Within r²SCAN, AgGa2Sc2(100) surface (space group P4/mbm, tetragonal) (6.7 Å film) is found to have a density of states within about 0.2 eV of the Fermi level of 0.998 states/eV per atom.
Within HSE06+D3, a sheet of BiSbSe2Te (space group P21/m) (2 layers) is found to have a mean distance to the nearest neighbour of 2.798 Å, a height between the outermost atoms of 17.30 Å and a mean spacing of the layers of 10.06 Å.
Within PBEsol, BaGaAlTe4 (space group P4/nbm) is found to have a lowest optical phonon at the zone centre (negative if imaginary) of 26.77 cm⁻¹.
Within TM, a neutral Pt-on-Ru antisite (next to 6 Pt and 6 Ru) in Ru5Pt3 (space group Cmm2) (32-atom cell) is found to have a density of states within about 0.4 eV of the Fermi level of 1.253 states/eV per atom.
Within PBEsol, a neutral Fe vacancy (VFe) (site 2 of 3) in Fe9Hf2Zr (space group R-3m, rhombohedral) (36-atom cell, from the pure elements) is found to have a formation energy of 1.87 eV.
Within r2SCAN+D3(BJ)-ATM, N6Ti4VZr (space group P1, triclinic) is found to have a density of states within about 0.4 eV of the Fermi level of 0.432 states/eV per atom.
Ta8Zn (space group I4/mmm, tetragonal) was studied in PET-OMat-S (machine-learned potential) (remark: without LO-TO splitting), where its highest zone-center phonon equals 175 cm-1.
Within r²SCAN, AlIn3N3P(11-20) surface (space group P3m1, trigonal) (7.1 Å film) is found to have an electron affinity of 4.34 eV.